Computed values

formula  space group  case  functional  remark  result
ordered GaAs0.875Sb0.125  P3m1, trigonal  neutral As_i, 48-atom cell, μi = μi(pure element)  HSE  -  E_f 3.06 eV
Si8C7Ge  Pmm2, orthorhombic  N_C (site 2 of 5), sublattice concentration 1/14  r²SCAN  -  unit-cell edge length a 3.132 Å; unit-cell parameter b 6.397 Å; c-axis length 9.021 Å; average nearest-neighbor distance at the 4-coordinate dopant site 1.936 Å; ΔV/V (per-atom volumes) -0.623 %
(100)-oriented Ga2CuSc2 surface  P4/mbm, tetragonal  12.9 Å slab  MS1  doubtful: it includes the strain energy of another functional's geometry  surface energy 1.61 J/m2
CsYMnBr6  P312  (11-20) surface, 14.0 Å film  r²SCAN  -  electron affinity (EA) 3.21 eV